compound; case; theory; remark; surface-normal component of the infrared intensity per cell [km/mol]
SiO2(101) (α-cristobalite, 4.9 single silanols/nm²); "band of the O-H stretch of hydrogen-bonded OH bonded to Si (the 2nd highest in wavenumber of 3 such; one mode per cell) at the reacting site after the step O-H* + Si(nPr)(OMe)3 → O-Si(OMe)3* + C3H8, 1.6 nm² cell"; rev-vdW-DF2; "not checked against measurements; the product may have lower forms"; 130